DFT results

A15 vanadium-gallium (collinear AFM, moments changing sign from one (111) plane to the next) was studied in GGA-PBEsol (remark: doubtful), where its magnetic moment equals 0.0 μB per atom. Within SevenNet-l3i5 (machine-learned potential), Fe3PtNi2 [P3m1] is found to have a volume of 12 Å³ per atom. Al2Te5 [C2/c] was studied in rVV10, where its calculated smallest direct gap equals 0.983 eV. SrPdCuGe2 [I-4m2] was studied in vdW-DF-cx, where its calculated band gap equals 0.0 eV.